{"formula": "[WO2(HPO4)(OH)(H2O)2]⁻(aq)", "case": "octahedral, singlet, ligand bound by 1 phosphoryl O, protonated at phosphoryl O; ligand, in any protonation state: phosphate", "xc": "B3LYP-D4/C-PCM with 12 explicit outer waters", "dav(W–O_phosphoryl) [Å]": 1.980, "average W=O bond length [Å]": 1.750, "W–O(H) bond length (avg.) [Å]": 1.901, "average W–O distance to the coordinated water molecules [Å]": 2.269, "number of solute–outer water hydrogen bonds with the solute as donor": 4, "nHB accepted from outer-shell waters": 8}